Computed values

formula; case; functional; remark; log₁₀ of the uptake-rate ratio of TiN(100) to SiO2 at 150 °C; log₁₀ of the uptake-rate ratio of TiN(100) to SiO2 at 250 °C; log₁₀ of the uptake-rate ratio of TiN(100) to SiO2 at 350 °C
adsorbate-free TiN(100) paired with non-crystalline SiO2 bearing 4.1 OH per square nanometre; "initial uptake of bis(tert-butylimido)bis(dimethylamido)molybdenum after the inhibitor aniline (100 Pa; a layer with a one-molecule gap in each cell wherever it stays), precursor at 10 Pa"; transition-state theory on r2SCAN+rVV10 (no better than guessing on published processes); "this method missed its lab check on sticking probabilities; first steps on ideal surfaces, not a film's selectivity; one patch of a glass that a learned potential made; the slab has a lower form; this approach missed its lab check on selectivity; uptake on SiO2 may be too high; uptake on TiN(100) is rough"; -25.0; -21.5; -19.1